Relaxed structures from a DFT study of the reaction H2O* + O* → 2 OH* on Mo(110) precovered with 8.0 O per nm²

They can include metastable forms and reference structures, such as a clean host or a free molecule. Learned potentials proposed many of the starting structures, and made any amorphous part.

A slab (Mo64O9), relaxed in rev-vdW-DF2 with the first 32 atoms held:
73
Lattice="10.9074 0 0 -3.6358 10.2836 0 0 0 22.5" pbc="T T F"
Mo 0 0 6
Mo 2.727 0 6
Mo 5.454 0 6
Mo 8.181 0 6
Mo -0.909 2.571 6
Mo 1.818 2.571 6
Mo 4.545 2.571 6
Mo 7.272 2.571 6
Mo -1.818 5.142 6
Mo 0.909 5.142 6
Mo 3.636 5.142 6
Mo 6.363 5.142 6
Mo -2.727 7.713 6
Mo 0 7.713 6
Mo 2.727 7.713 6
Mo 5.454 7.713 6
Mo 0.909 1.285 8.226
Mo 3.636 1.285 8.226
Mo 6.363 1.285 8.226
Mo 9.089 1.285 8.226
Mo 0 3.856 8.226
Mo 2.727 3.856 8.226
Mo 5.454 3.856 8.226
Mo 8.181 3.856 8.226
Mo -0.909 6.427 8.226
Mo 1.818 6.427 8.226
Mo 4.545 6.427 8.226
Mo 7.272 6.427 8.226
Mo -1.818 8.998 8.226
Mo 0.909 8.998 8.226
Mo 3.636 8.998 8.226
Mo 6.363 8.998 8.226
Mo 4.545 2.579 10.431
Mo 3.63 5.145 10.398
Mo 2.735 7.704 10.436
Mo 8.166 7.717 10.445
Mo 1.825 10.282 10.425
Mo -0.002 0.02 10.492
Mo 2.73 0.014 10.498
Mo 1.838 2.581 10.471
Mo 7.262 2.565 10.466
Mo 9.991 2.577 10.469
Mo -1.811 5.134 10.472
Mo 0.906 5.149 10.512
Mo 6.362 5.127 10.487
Mo 0 7.729 10.487
Mo 5.447 7.702 10.468
Mo 4.545 10.276 10.518
Mo 5.383 3.929 12.578
Mo 7.304 6.471 12.555
Mo 3.668 1.18 12.666
Mo 6.287 1.329 12.662
Mo 9.091 1.324 12.68
Mo -0.044 3.833 12.668
Mo 2.779 3.778 12.67
Mo 1.896 6.333 12.684
Mo -1.002 6.534 12.704
Mo 4.499 6.465 12.664
Mo 1.003 8.909 12.689
Mo -1.823 8.969 12.667
Mo 6.458 8.963 12.71
Mo 3.59 9.062 12.692
Mo 0.83 1.373 12.794
Mo 8.16 3.86 12.818
O 7.652 0.417 13.833
O 6.681 2.984 13.835
O 1.41 4.707 13.822
O 0.527 7.298 13.842
O 5.02 8.008 13.833
O -0.46 9.825 13.836
O 10.436 0.321 13.887
O 2.326 2.161 13.863
O -1.378 4.863 13.865
